Computed values

compound & theory & remark & formation energy taking HF(g), CH4(g) and H2(g) as reference states [eV] \\
\hline
CF2 on Ru(0001) & RPBE//rev-vdW-DF2 & the same calculation in rev-vdW-DF2 missed its lab check & 2.74 \\